strontium vanadium nitride (Sr2VN3) (space group C2/c, monoclinic), substitutional Ti impurity at the vanadium site, 1/4 substitution
functional: r2SCAN
unit-cell edge length a: 5.735 angstrom
unit-cell parameter b: 11.03 angstrom
c lattice constant: 12.35 angstrom
average distance from the dopant site to its 4 nearest neighbors: 1.903 angstrom
change in average atomic volume: 1.429 %

iridium palladium arsenide (IrPd3As8) (space group R-3, rhombohedral)
functional: r2SCAN
unit-cell edge length a: 8.472 angstrom
c lattice constant: 10.49 angstrom

AcLaTl2Se4 (space group P2/m)
functional: HSE06
unit-cell edge length a: 7.774 angstrom
unit-cell parameter b: 4.487 angstrom
c lattice constant: 8.123 angstrom
mass per unit volume: 6.743 g/cm3
mean NN distance: 3.135 angstrom
conventional unit-cell parameter β: 108.6 degrees

Fe2Co3 intermetallic (space group P-6m2, hexagonal)
functional: PBEsol
remark: doubtful
unit-cell edge length a: 2.447 angstrom
c lattice constant: 19.62 angstrom

In2Ga4P3As3 (space group P1)
functional: r2SCAN
unit-cell edge length a: 4.009 angstrom
unit-cell parameter b: 6.634 angstrom
c lattice constant: 10.68 angstrom
mass per unit volume: 4.920 g/cm3
mean NN distance: 2.437 angstrom
mean interatomic distance between gallium and its 4 nearest neighbouring atoms: 2.432 angstrom

Na6OTe2 (space group P-3m1)
functional: HSE06
unit-cell edge length a: 6.822 angstrom
c lattice constant: 5.207 angstrom
mass per unit volume: 3.238 g/cm3
mean NN distance: 2.489 angstrom
minimum atomic pair distance r_min: 2.269 angstrom

Pb7S2Se3Te2 (space group P-1, triclinic), substitutional Br impurity at the Se site (site 1 of 2), 1/6 substitution
functional: r2SCAN
unit-cell edge length a: 4.436 angstrom
unit-cell parameter b: 7.713 angstrom
c lattice constant: 13.19 angstrom
average distance from the dopant site to its 6 nearest neighbors: 3.272 angstrom
change in average atomic volume: 1.576 %

La2RuFeSi4 (space group Amm2)
functional: PBEsol
unit-cell edge length a: 4.078 angstrom
unit-cell parameter b: 4.196 angstrom
c lattice constant: 16.94 angstrom
mass per unit volume: 6.268 g/cm3
mean NN distance: 2.538 angstrom
minimum atomic pair distance r_min: 2.298 angstrom